Simulation summary

Ge3O8Si (P2/m), +2.4% isotropic strain within the (010) plane by PW91 -> harmonic mean of the directional hole effective masses 1.383 m_0
WMoS2Se2 (P3m1), +1% biaxial strain in the (0001) plane by PBE+D3(BJ) -> harmonic mean of the directional hole effective masses 0.712 m_0
fluorite O2Ti (Fm-3m) by r²SCAN -> harmonic mean of the directional hole effective masses 0.572 m_0 [measured: O2Ti (anatase, I41/amd): hole mass 0.8 m_e (298 K)]
AlAsInP (Pm), uniaxially strained by -1.5% along [010] by PBEsol -> harmonic mean of the directional hole effective masses 0.181 m_0, total energy per atom referenced to zero strain 1.716 meV/atom, stress along the uniaxial loading direction (positive for tension) -1.463 GPa
Be2F6Zn (C222) by PBEsol -> harmonic mean of the directional hole effective masses 3.664 m_0
CaO6SrZr2 (Amm2) by PBE (remark: doubtful) -> harmonic mean of the directional hole effective masses 1.721 m_0
MoS4W (P-6m2), (0001) plane strained biaxially by +1.5%, remaining dimensions unchanged by LDA -> harmonic mean of the directional hole effective masses 0.629 m_0
S7SeSn4 (P3m1), uniaxially strained by +1.5% along [0001] by PBEsol+D3(BJ) -> harmonic mean of the directional hole effective masses 0.532 m_0
K2NbO6Ta (R3m), pressure: 6 GPa by PBEsol (remark: doubtful) -> harmonic mean of the directional hole effective masses 1.406 m_0
CdPbSSe (R3m), +1.5% isotropic strain within the (11-20) plane by PBEsol -> harmonic mean of the directional hole effective masses 0.396 m_0, total energy per atom referenced to zero strain 2.915 meV/atom, average in-plane stress (tensile positive) 1.383 GPa
NaAgSc2S4 (C2/m), at 1 GPa by PBEsol -> harmonic mean of the directional hole effective masses 0.489 m_0
Cu3NbS2Se2 (Cmm2), +1% isotropic strain within the (001) plane by r²SCAN -> harmonic mean of the directional hole effective masses 0.707 m_0, total energy per atom referenced to zero strain 1.191 meV/atom, average in-plane stress (tensile positive) 1.024 GPa
Li2NbO6Ta (R-3) by PBEsol (remark: doubtful) -> harmonic mean of the directional hole effective masses 1.676 m_0
beta-INZr, (0001) plane strained biaxially by -1.5%, remaining dimensions unchanged by rev-vdW-DF2 -> harmonic mean of the directional hole effective masses 0.570 m_0, total energy per atom referenced to zero strain 6.766 meV/atom, average in-plane stress (tensile positive) -3.533 GPa
Al2LaO6Y (Imm2) by PBEsol (remark: doubtful) -> harmonic mean of the directional hole effective masses 1.003 m_0
SSe5Sn3 (P3m1) by PW91 -> harmonic mean of the directional hole effective masses 0.710 m_0
Sb2Se3 (Pnma), (100) plane strained biaxially by +2%, remaining dimensions unchanged by LDA -> harmonic mean of the directional hole effective masses 0.412 m_0, total energy per atom referenced to zero strain 6.434 meV/atom, average in-plane stress (tensile positive) 1.861 GPa
CdMgO4Zn2 (P3m1), (11-20) plane strained biaxially by +2%, remaining dimensions unchanged by PBE -> harmonic mean of the directional hole effective masses 0.715 m_0
ZrPtS4 (P-3m1) by LDA (remark: doubtful: the gap is so narrow that the bands may be inverted) -> harmonic mean of the directional hole effective masses 0.885 m_0
HfZr3O8 (P-4m2), +3% biaxial strain in the (001) plane, other dimensions held by PBEsol (remark: doubtful) -> harmonic mean of the directional hole effective masses 1.341 m_0
S3Se2Zn5 (R3m) by r2SCAN+D3(BJ)-ATM -> harmonic mean of the directional hole effective masses 0.388 m_0
Cd4SbB3O10 (Cm), -3% biaxial strain in the (010) plane by LDA -> harmonic mean of the directional hole effective masses 2.675 m_0
LiNbO3-type ZnGeO3 (R3c) by PBEsol -> harmonic mean of the directional hole effective masses 2.443 m_0
LiAu7O4 (C2/m) by r²SCAN -> harmonic mean of the directional hole effective masses 0.324 m_0
AlGaInO6Sc (R3), (0001) plane strained biaxially by -2.25%, remaining dimensions unchanged by PBEsol (remark: doubtful) -> harmonic mean of the directional hole effective masses 2.449 m_0, average in-plane stress (tensile positive) -12.51 GPa
LaO6Sc2Y (P-3m1), +3% isotropic strain within the (10-10) plane by PBE -> harmonic mean of the directional hole effective masses 1.627 m_0, total energy per atom referenced to zero strain 15.69 meV/atom, average in-plane stress (tensile positive) 5.793 GPa
HfO6Sr2Ti (I4/m) by LAK (remark: doubtful) -> harmonic mean of the directional hole effective masses 1.905 m_0
F8GeSn (C2/m) by PBE+D3 -> harmonic mean of the directional hole effective masses 3.556 m_0
LiNaNb2O6 (R3), +1.2% isotropic strain within the (0001) plane by PBEsol -> harmonic mean of the directional hole effective masses 2.721 m_0, total energy per atom referenced to zero strain 1.737 meV/atom, average in-plane stress (tensile positive) 2.345 GPa
Br3P (P6_3) by GLLB-SC -> harmonic mean of the directional hole effective masses 4.549 m_0
Ge2O5Y2 (P-3m1) by rev-vdW-DF2 -> harmonic mean of the directional hole effective masses 1.634 m_0
WSe3 (P4/ncc), -1.5% biaxial strain in the (001) plane by optB88-vdW -> harmonic mean of the directional hole effective masses 2.519 m_0, total energy per atom referenced to zero strain 5.633 meV/atom, average in-plane stress (tensile positive) -2.042 GPa